Computed values

According to r2SCAN, the (001) surface of BaNb2O6 (C2221) (ending in 3 O over 2 Nb, from the bulk band edges) has an E_vac − E_CBM of 3.59 eV.
At the r2SCAN with HSE06 band edges level, a Fe-on-Zn substitution (Fe_Zn) in cubic ordered Cd0.125Zn0.875Se (F-43m, #216) (Wyckoff site 24g, x = 0.0, y = 0.25, z = 0.25) shows a photoluminescence linewidth at 300 K for recombination of a conduction-band electron with the defect in charge state +1 of 0.25 eV.
According to r2SCAN with HSE06 band edges, a Cd-on-Na antisite (Cd_Na) in Suzuki-type Na6CdCl8 (Δμ at the growth limit of lowest defect ΔH_f) has a formation energy ΔE_f with the Fermi level at the center of the bandgap of -0.20 eV.
According to r2SCAN with HSE06 band edges, a N-on-Al antisite (N_Al) in monoclinic ordered Sc0.25Al0.75N (Cm, #8) (Wyck. 2a, frac. coords. 0.49 0 0.49, most defect-favoring growth limit) has a formation energy ΔE_f with the Fermi level at the center of the bandgap of 6.80 eV.
According to HSE06, the (11-26) surface of MgTiN2 (R-3m) (ending in N over MgTi, from the bulk band edges) has an E_vac − E_CBM of 3.70 eV.
At the r2SCAN level, the (001) surface of Sr5InGe2 (I4/mcm) (ending in half a plane of In over 2 Sr) shows a work function of 3.23 eV.
According to r2SCAN with HSE06 band edges, a native Ge interstitial (Ge_i) in monoclinic Sr5Ge2N6 (C2/c, #15) (remark: further charges may be stable) has an E(4+/2+) - E_VBM of 0.85 eV, an E_CBM - E(4+/2+) of 1.66 eV, an E(2+/0) - E_VBM of 1.72 eV, an E_CBM - E(2+/0) of 0.79 eV, an acceptor ionization energy (0/1-) of 1.94 eV and an E_CBM - E(0/1-) of 0.57 eV.
According to r2SCAN+rVV10, Pt2TeS6 (P-31m) has a volume per atom of 21.1 Å³ per atom.
At the r2SCAN with HSE06 band edges level, an As-on-Si substitution (As_Si) in moganite (silicon dioxide) (8f site at (0.17, 0.25, 0.15)) shows a no. of unpaired e⁻ (charge +1) of 0.00, a no. of unpaired e⁻ (charge 0) of 1 and a no. of unpaired e⁻ (charge -1) of 0.00.
According to r2SCAN, orthorhombic InP4N7(100) (Pmn21, #31) (terminated by InN over P, from the bulk band edges) has an E_vac − E_CBM of 1.57 eV.
At the r2SCAN with HSE06 band edges level, baddeleyite-type titania shows a p-type doping limit above the VBM of 1.19 eV and an n-type pinning energy below the conduction band minimum of -0.10 eV.
According to r2SCAN, the (10-11) surface of Sr2PtCuP2 (P-6m2) (ending in half a plane of Sr over Pt and, on the other side, ending in half a plane of Sr over Cu) has a surface energy averaged over both terminations of 0.99 J m-2 and a directionally averaged mean tensile surface stress f of 0.3 N/m.
According to r2SCAN with HSE06 band edges, a missing Se atom (v_Se) in monoclinic Cu2HgSnSeS3 (Cm, #8) (Δμ at the growth limit of lowest defect ΔH_f) has a formation energy ΔE_f with the Fermi level at the center of the bandgap of 0.75 eV.
According to r2SCAN with HSE06 band edges, a native O interstitial (O_i) in scheelite-type barium molybdate has an acceptor ionization energy (0/1-) of 3.21 eV, an E_CBM - E(0/1-) of 2.37 eV, an E(1-/2-) - E_VBM of 3.32 eV and an E_CBM - E(1-/2-) of 2.26 eV.
According to r2SCAN, orthorhombic barium zinc fluoride(110) (Cmc21, #36) (terminated by F over Zn) has a surface energy γ of 0.56 J m-2.
At the r2SCAN level, rhombohedral LaMg2Ni9(0001) (R-3m, #166) (terminated by a half-occupied layer of Ni over Mg) shows a site-projected magnetic moment of the outermost Ni atoms of 0.65 Bohr magnetons.